Simulation summary

According to r²SCAN+rVV10, a 5-atom Nb cluster on the bare GaAs(110) surface (unreacted with the surface) (remark: this method missed its lab check; an atom lies within the surface; rests on an intact structure that is metastable against reacting with the surface; the flat form isn't level) has a flat-lying to heaped or upright conversion energy of -0.78 eV.

At the RPBE level, a 6-atom Mn cluster on the bare TiC(100) surface (unreacted with the surface) (remark: the same calculation in r2SCAN+rVV10 missed its lab check) shows a flat-lying to heaped or upright conversion energy of 0.17 eV.

At the DFT-PBEsol level, a cluster of 3 Fe atoms on α-cristobalite SiO2(101) terminated by 2.4 OSi(CH3)3 and 2.4 OH groups per square nanometer (unreacted with the surface) (remark: the same calculation in r2SCAN+rVV10 missed its lab check; may include a change of the surface itself; an atom lies within the surface; rests on an intact structure that is metastable against reacting with the surface) shows a flat-lying to heaped or upright conversion energy of 0.41 eV.

At the r²SCAN+rVV10 level, a supported Re_6 cluster on a single layer of MoTe2 (unreacted with the surface) (remark: this method missed its lab check; rests on an intact structure that is metastable against reacting with the surface) shows a flat-lying to heaped or upright conversion energy of -3.47 eV.

At the rev-vdW-DF2 level, a 5-atom Bi cluster on monolayer 1T-SnS2 (unreacted with the surface) (remark: the same calculation in r2SCAN+rVV10 missed its lab check) shows a flat-lying to heaped or upright conversion energy of -1.38 eV.

At the RPBE level, a 4-atom Mg cluster on Co(0001) (unreacted with the surface) (remark: the same calculation in r2SCAN+rVV10 missed its lab check; a larger cell may hold a lower, longer shape) shows a flat-lying to heaped or upright conversion energy of 0.97 eV.

According to r²SCAN+rVV10, a 2-atom Rh cluster on β-Si3N4(10-10) with 4.5 NH2 and 4.5 NH per nm² (unreacted with the surface) (remark: this method missed its lab check; may include a change of the surface itself; an atom lies within the surface) has a flat-lying to heaped or upright conversion energy of 0.07 eV.

According to rev-vdW-DF2, the In_4 cluster on a 1T-PtSe2 monolayer (unreacted with the surface) (remark: the same calculation in r2SCAN+rVV10 missed its lab check) has a flat-lying to heaped or upright conversion energy of 0.58 eV.

At the rev-vdW-DF2 level, a 5-atom tungsten nucleus on the clean monoclinic ZrO2(-111) surface (unreacted with the surface) (remark: the same calculation in r2SCAN+rVV10 missed its lab check; rests on an intact structure that is metastable against reacting with the surface) shows a flat-lying to heaped or upright conversion energy of -1.16 eV.

According to r²SCAN+rVV10, a 6-atom Zn cluster on TiN(111), with a full layer of O in the places of the next N (unreacted with the surface) (remark: this method missed its lab check; a larger cell may hold a lower, longer shape; an idealized termination) has a flat-lying to heaped or upright conversion energy of -0.07 eV.

At the RPBE level, Au_3 cluster on clean Si-Co-Si-trilayer-terminated CoSi2(111) (unreacted with the surface) (remark: the same calculation in r2SCAN+rVV10 missed its lab check) shows a flat-lying to heaped or upright conversion energy of 0.18 eV.

At the RPBE level, Zn_5 on clean tetragonal W2N(001) (β-Mo2N structure) (unreacted with the surface) (remark: the same calculation in r2SCAN+rVV10 missed its lab check; the surface is metastable, as it has a lower form) shows a flat-lying to heaped or upright conversion energy of 1.08 eV.

At the rev-vdW-DF2 level, a 4-atom Zn cluster on the bare MgO(100) surface (unreacted with the surface) (remark: the same calculation in r2SCAN+rVV10 missed its lab check) shows a flat-lying to heaped or upright conversion energy of -0.25 eV.

At the r²SCAN+rVV10 level, Rh(111)-supported Sn3 cluster (unreacted with the surface) (remark: this method missed its lab check; the program warned about an electronic state; the slab's magnetism may be an artefact) shows a flat-lying to heaped or upright conversion energy of 2.44 eV.

According to rev-vdW-DF2, a 6-atom Re cluster on bare AlN(10-10) (unreacted with the surface) (remark: the same calculation in r2SCAN+rVV10 missed its lab check; a larger cell may hold a lower, longer shape; the flat form isn't level) has a flat-lying to heaped or upright conversion energy of 0.79 eV.

At the r²SCAN+rVV10 level, a 6-atom Zn cluster on the bare, p(2×2)-reconstructed Si(100) surface with buckled dimers (unreacted with the surface) (remark: this method missed its lab check) shows a flat-lying to heaped or upright conversion energy of 1.17 eV.